Computed values

## Ca3W2N6 (I4/mmm)
TPSS results
N(E) within ~0.4 eV of E$_F$: 0.096 states/eV per atom

## MgCoAgIn (P-42m), on the lattice of MgIrAgIn
PBEsol results
remark: doubtful
N(E) within ~0.4 eV of E$_F$: 0.672 states/eV per atom
degree of spin polarisation around E$_F$: -2.02 %
maximum atom-resolved spin moment: 1.249 μ_B

## trigonal InBi$_4$Se$_7$ (indium bismuth selenide) (P$\bar{3}$m1), +2% biaxial strain in the (0001) plane
rVV10 results
remark: doubtful: the average over energy may be far from the value at the Fermi level itself, and can even change the other way
N(E) within ~0.4 eV of E$_F$: 0.251 states/eV per atom

## tetragonal TaCoNiGa intermetallic (P$\bar{4}$2m)
HSE06 results
N(E) within ~0.4 eV of E$_F$: 0.223 states/eV per atom
degree of spin polarisation around E$_F$: -0.75 %
maximum atom-resolved spin moment: 1.661 μ_B

## hexagonal ReNb$_2$WSe$_8$ (rhenium niobium tungsten selenide) (P$\bar{6}$m2)
LDA results
N(E) within ~0.4 eV of E$_F$: 0.551 states/eV per atom

## Rh5Fe (P4/mmm)
AM05 results
N(E) within ~0.4 eV of E$_F$: 1.352 states/eV per atom
maximum atom-resolved spin moment: 2.447 μ_B

## orthorhombic Ba$_4$CuPdSi$_6$ (barium copper palladium silicide) (Fmm2)
HSE06 results
N(E) within ~0.4 eV of E$_F$: 0.369 states/eV per atom

## tetragonal Cu$_4$Se$_3$ (copper selenide) (I4$_1$/amd)
MS-B86bl results
remark: doubtful: the average over energy may be far from the value at the Fermi level itself, and can even change the other way
N(E) within ~0.4 eV of E$_F$: 0.391 states/eV per atom

## CoNiSi2 (Pmn21), +5.4% shear strain between [010] and [001]
r2SCAN results
N(E) within ~0.4 eV of E$_F$: 0.384 states/eV per atom
total energy per atom referenced to zero strain: 16.43 meV per atom
tangential stress: 8.321 GPa

## monoclinic NbPtAg$_3$Pd intermetallic (Pm), Amm2 order
r2SCAN-L results
N(E) within ~0.4 eV of E$_F$: 0.587 states/eV per atom

## tetragonal Mn$_2$RuGa intermetallic (P4/mmm), at 8 GPa
PBEsol+SOC results
N(E) within ~0.4 eV of E$_F$: 0.727 states/eV per atom
maximum atom-resolved spin moment: 2.918 μ_B
largest absolute orbital contribution to an atom's magnetic moment: 0.021 μ_B

## hexagonal TiNbMo$_2$S$_8$ (titanium niobium molybdenum sulfide) (P$\bar{6}$m2)
GFN1-xTB (tight binding) results
N(E) within ~0.4 eV of E$_F$: 0.381 states/eV per atom

## orthorhombic Co$_6$HfZrTiSi$_6$ (Fmm2)
r2SCAN results
N(E) within ~0.4 eV of E$_F$: 0.502 states/eV per atom

## tetragonal BaTa$_4$C$_6$ (barium tantalum carbide) (P4/mmm), -1% uniaxial strain along [110]
r2SCAN+rVV10 results
N(E) within ~0.4 eV of E$_F$: 0.488 states/eV per atom

## trigonal Hf$_3$Ta$_2$VN$_6$ (hafnium tantalum vanadium nitride) (P3m1)
PBEsol results
remark: doubtful
N(E) within ~0.4 eV of E$_F$: 0.350 states/eV per atom

## orthorhombic VW$_3$O$_8$ (vanadium tungsten oxide) (Immm)
SCAN+rVV10 results
N(E) within ~0.4 eV of E$_F$: 0.301 states/eV per atom
degree of spin polarisation around E$_F$: -23.67 %
maximum atom-resolved spin moment: 1.817 μ_B

## Mo2As2P (Imm2), Imm2 order with 10% unlike pairs
r2SCAN results
N(E) within ~0.4 eV of E$_F$: 0.260 states/eV per atom
energy per atom referenced to the Imm2-ordered phase with 30% unlike pairs: 10.64 meV per atom

## orthorhombic Ti$_5$Cu$_6$Al intermetallic (Immm), +1.6% biaxial strain in the (010) plane
HSE06 results
N(E) within ~0.4 eV of E$_F$: 0.456 states/eV per atom
degree of spin polarisation around E$_F$: -3.83 %
maximum atom-resolved spin moment: 1.114 μ_B

## VBr3 (C2/m), spins alternating (100) planes
SOGGA11 results
N(E) within ~0.4 eV of E$_F$: 0.950 states/eV per atom
maximum atom-resolved spin moment: 1.800 μ_B

## Pb4SO7 (R3)
HSE06 results
N(E) within ~0.4 eV of E$_F$: 0.394 states/eV per atom

## Ba5Ga5Sn (P-6m2)
PBEsol results
N(E) within ~0.4 eV of E$_F$: 0.443 states/eV per atom

## orthorhombic UAs$_2$ (uranium arsenide) (Pnma), +2.4% biaxial strain in the (100) plane
r2SCAN results
N(E) within ~0.4 eV of E$_F$: 0.728 states/eV per atom
degree of spin polarisation around E$_F$: 83.03 %
maximum atom-resolved spin moment: 2.042 μ_B
experimental value: unstrained UAs2 (P4/nmm): ordered moment = 1.6 μB (for U, 4.2 K)

## HfV8Mo2W (P3m1)
r2SCAN results
N(E) within ~0.4 eV of E$_F$: 0.706 states/eV per atom

## TiCoNiAl (P4222)
WC results
N(E) within ~0.4 eV of E$_F$: 0.835 states/eV per atom

## cubic Pt$_3$Tl$_7$ intermetallic (Im$\bar{3}$m)
r2SCAN results
remark: doubtful
N(E) within ~0.4 eV of E$_F$: 0.333 states/eV per atom

## U2Ru3Al (P63/mmc)
PBEsol+SOC results
N(E) within ~0.4 eV of E$_F$: 1.656 states/eV per atom

## trigonal HfSn$_3$S$_5$Te$_3$ (P3m1)
r2SCAN+D3(BJ) results
N(E) within ~0.4 eV of E$_F$: 0.208 states/eV per atom

## triclinic NiAsO$_2$ (P1), no spin
PBEsol results
N(E) within ~0.4 eV of E$_F$: 0.473 states/eV per atom
relative energy E$_{rel}$ (FM-initialized state taken as zero): 7.68 meV per Ni atom

## trigonal ZrV$_2$Se$_4$Te$_2$ (P3m1), spins alternating (10-10) planes
r2SCAN+rVV10 results
N(E) within ~0.4 eV of E$_F$: 0.567 states/eV per atom
maximum atom-resolved spin moment: 1.440 μ_B

## monoclinic NbMoTi$_4$Si$_2$C$_8$ (Pm)
HSEsol results
N(E) within ~0.4 eV of E$_F$: 0.224 states/eV per atom

## orthorhombic AgAuIn$_4$ intermetallic (Amm2)
r2SCAN results
N(E) within ~0.4 eV of E$_F$: 0.329 states/eV per atom

## orthorhombic Y$_8$P$_4$TeSe$_3$ (Imm2)
PBEsol results
N(E) within ~0.4 eV of E$_F$: 0.359 states/eV per atom